* c-[CCHCH(O)CHCHCH]* + O* → c-[CCCH(O)CHCHCH]* + OH* on Rh(211): rev-vdW-DF2 dTS(C-H), breaking bond 1.51 Å, H-O separation at the saddle point for the nascent bond 1.15 Å, magnitude of the imaginary frequency at the transition state in the rigid-slab approximation 1035 cm-1, net Bader charge on the adsorbate in the activated complex -1.30 e, ΔZPE‡ (forward) -0.14 eV
* Langmuir–Hinshelwood step EtCp_ad + O_ad → cyclo[C(CHCH3)CHCHCHCH]_ad + OH_ad on Ru(10-11): rev-vdW-DF2 dTS(C-H), breaking bond 1.44 Å, H-O separation at the saddle point for the nascent bond 1.35 Å, magnitude of the imaginary frequency at the transition state in the rigid-slab approximation 1447 cm-1, net Bader charge on the adsorbate in the activated complex -1.21 e, ΔZPE‡ (forward) -0.13 eV
* reaction CH2CH(CH2)O* + O* → CH2CH(CH)O* + OH* on the Ir(211) surface: rev-vdW-DF2 dTS(C-H), breaking bond 1.53 Å, H-O separation at the saddle point for the nascent bond 1.21 Å, magnitude of the imaginary frequency at the transition state in the rigid-slab approximation 1626 cm-1, net Bader charge on the adsorbate in the activated complex -1.16 e, ΔZPE‡ (forward) -0.17 eV
* the reaction cyclo[C(CHCH3)CHCHCHCHCH]* → cyclo[C(CHCH2)CHCHCHCHCH]* + H* on Mo(321): rev-vdW-DF2 dTS(C-H), breaking bond 1.48 Å, magnitude of the imaginary frequency at the transition state in the rigid-slab approximation 993 cm-1, net Bader charge on the adsorbate in the activated complex -1.32 e, ΔZPE‡ (forward) -0.13 eV
* dissociation of adsorbed cyclo[C(CH2CH3)CH2CH2CH2CH2] into cyclo[C(CH2CH3)CH2CH2CH2CH]* and H* on Co(0001): rev-vdW-DF2 dTS(C-H), breaking bond 1.44 Å, magnitude of the imaginary frequency at the transition state in the rigid-slab approximation 734 cm-1, net Bader charge on the adsorbate in the activated complex -0.30 e, ΔZPE‡ (forward) -0.16 eV